First-principles data

[SevenNet-l3i5 (machine-learned potential)] gallium nitride, neutral N monovacancy, nitrogen-rich, 36 atoms/cell: E_form = 4.69 eV